DFT results

DD-RSH-CAM gives gadolinium replacing cadmium (Gd(Cd)) in Mg₃CdTe₄ (#215) (ordered alloy) a minimum Gd–Te interatomic distance in charge state 0 of 2.98 angstrom, an off-center distance of the Gd dopant, charge state 0 of 0.47 angstrom, a minimum Gd–Te interatomic distance in charge state -1 of 2.98 angstrom and an off-center distance of the Gd dopant, charge state -1 of 0.48 angstrom.